Formula & Space group & System & Method & Remark & Result \\
\hline
CuC$_{5}$N$_{2}$H$_{5}$I(121) & No. 2 & I-terminated, with H and 2 H beneath & r2SCAN+rVV10 & - & filled surface states above valence top 0.11 eV; tensile surface stress averaged over directions 0.0 N/m \\
silver palladium fluoride Ag$_{3}$PdF$_{7}$ & No. 8 & (110) face, F-terminated, with Ag, F and F beneath, from the bulk band edges & r²SCAN & - & electron affinity 5.81 eV \\
calcium fluoride & No. 225 & La–Na complex (LaCa–NaCa) & HSE & - & net spin moment (charge +1) 1 μB; net spin moment (charge 0) 0 μB; net spin moment (charge -1) 1 μB \\
CoPd2Te2 & Ibam & (010) surface, ending in Te over Pd & r²SCAN & - & surface energy 0.29 J/m2 \\
wurtzite beryllium telluride & - & F-on-Te substitution (FTe) & r2SCAN with HSE06 band edges & - & emission width at 300 K (hole capture at charge 0) 0.39 eV \\
monoclinic hafnium dioxide & No. 14 & Ca–Mg complex (CaHf–MgHf) & r²SCAN & the host may rearrange around Ca_Hf–Mg_Hf(0); the host may rearrange around Ca_Hf–Mg_Hf(-2) & transition level above valence band (0/-2) 0.51 eV \\
gold(III) phosphate(110) & No. 15 & terminated by half a layer of Au, with 2 O beneath, from the bulk band edges & r²SCAN & - & ionization energy 8.40 eV \\
InSbS$_{3}$ & No. 62 & antisite Sb on the In sublattice (SbIn) & HSE & further charges may be stable & transition level above valence band (+2/0) 0.93 eV; transition level below conduction band (+2/0) 1.22 eV \\